First-principles data

crystal  space group  theory  bulk modulus [GPa]  experiment
rhombohedral In1 Se3 Zr1  R3̄, #148  r2SCAN  24  -
GaN  P63cm  r2SCAN  72  GaN (hexagonal, P63mc): bulk modulus = 188 GPa
monoclinic Gd1 O3 Ta1  P2₁, #4  r2SCAN  179  -
orthorhombic B4 Re1 W1  Pmma, #51  r2SCAN  339  -
monoclinic Dy6 O12 Re1  P2₁/c, #14  r2SCAN  151  -
monoclinic Li2 O3 V1  C2/c, #15  r2SCAN+U  114  -
rhombohedral Mg4 S1 Se3  R3m, #160  r2SCAN+rVV10  71  -
Zn3Mn5O8  R-3m  r2SCAN+U  172  -
rhombohedral Br6 Ge1 Hf1  R3, #146  r2SCAN  10  -
tetragonal Cs2 Pb1 Si1  P4̄2c, #112  r2SCAN  11  -
orthorhombic Bi3 Ni4  Cmcm, #63  r2SCAN+rVV10  117  -
CuCoO₂ delafossite  -  r2SCAN+U+rVV10  210  -